According to r²SCAN, GaN (P63mc) with Hf on 1.39% of the Ga sites (6.1×10²⁰ cm⁻³) (periodic array of neutral dopants, at the undoped r2SCAN lattice, site symmetry 3m) (remark: not checked against measurements) has a ⟨d_NN⟩ around Hf of 2.030 angstrom, a shortest nearest-neighbour bond length at the hafnium atom of 2.028 angstrom, a longest Hf nearest-neighbor bond length of 2.035 angstrom, a magnitude of the Hf off-centring from the lattice site of 0.05 angstrom and an average nearest-neighbor distance of the replaced atom in the undoped crystal of 1.948 angstrom.